Calculated properties

HfO$_2$ (Pca2$_1$), $\mathrm{Zr_{Hf}}$-$\mathrm{H_{i}}$ pair, C1-symmetric defect with net charge -1 by RPBE at r²SCAN's lattice => d$_{min}$(H–Hf) at the defect 1.956 Å